compound	functional	remark	energy of the quartet relative to the doublet [kJ/mol]
gaseous Rh(NH2)F5	PW6B95-D3(BJ)//ωB97X-D3(BJ)	spin-contaminated	4.2